Simulation summary

With rev-vdW-DF2, we obtain for RuO(CH2CHCH2)_ads on ruthenium (0001) a shortest bond from adsorbate Ru to surface Ru of 2.36 Å, a shortest bond from adsorbate C to surface Ru of 2.25 Å, a shortest bond from adsorbate O to surface Ru of 1.98 Å, a longest C-C bond length within the adsorbate of 1.46 Å, a Ru-C bond length within the adsorbate of 2.08 Å and a Ru-O bond length within the adsorbate of 1.83 Å.